MgCdZn5O7 (R3m), neutral Cd-on-Zn antisite (site 3 of 5), 42-atom cell, from the pure elements by DFT (LDA) (remark: doubtful: it includes the strain energy of another functional's geometry) => ΔEf 0.92 eV